Computed values

a learned potential, quasi-harmonic to first order, on a structure that the potential relaxed and DFT didn't run on BaPd4Sb12 (space group Im-3) finished: average linear thermal expansion coefficient at 300 K (machine-learning potential) = 10.0 ×10⁻⁶ K⁻¹, linear thermal expansivity α averaged over 300–1000 K with a machine-learned force field = 10.2 ×10⁻⁶ K⁻¹, Grüneisen γ (300 K, ML potential) = 1.51, thermal pressure coefficient at 300 K from a machine-learning potential = 2.41 MPa/K, a-axis CTE at 300 K (MLIP) = 10.0 ×10⁻⁶ K⁻¹, linear thermal expansivity parallel to b at T = 300 K (machine-learned force field) = 10.0 ×10⁻⁶ K⁻¹